DFT results

| crystal | symmetry | system | theory | remark | max. atomic spin moment m$_s$ [Bohr magnetons] |
|---|---|---|---|---|---|
| tetragonal Mn₂FeInN | #123 | - | HSE03 | - | 3.626 |
| Cr$_4$AlTe$_8$ | F-43m, No. 216 | - | HISS | - | 3.494 |
| neptunium triiodide (NpI$_3$) | P6$_3$/m, No. 176 | (0001) slab, 9.1 Å film | LDA | not the ground state | 3.870 |
| trirutile zinc tantalate | - | C substituting for O (CO) (site 1 of 2), 8.33% C | PBEsol | doubtful: two programs disagree under PBEsol | 0.947 |